According to r2SCAN meta-GGA, a (112̄0) slab of Cd₅Te₄Se (space group P3m1) has a surface energy of 0.2 J/m2.
At the r2SCAN meta-GGA level, Ho5Si3C (space group P63/mcm) (remark: 4f moments left out) shows a net magnetic moment of 0.0 μB/atom.
At the DFT (PBEsol) level, Rh2As (space group Pnma) shows a density of 11.07 g/cm³, an energy above competing phases of 62 meV/atom and a states at Fermi level of 0.70 per eV per atom.
At the HSE06 with spin-orbit coupling level, BaAlO(BO₃) (space group P2₁/c) shows a calculated band gap of 6.5 eV.
At the r²SCAN+rVV10 level, a (1 1 2̄) slab of HfTi₅N₄ (space group C2/m) shows a work function of 3.3 eV.
At the r2SCAN meta-GGA level, a (1 0 3) slab of UMoC₂ (space group Pnma) shows a work function of 3.8 eV.
At the r²SCAN+U level, a (0 0 1) slab of perovskite yttrium orthochromite shows a surface energy of 1.8 J/m2.
According to r²SCAN+rVV10, α-lead monoxide has a net magnetic moment of 0.0 μB/atom.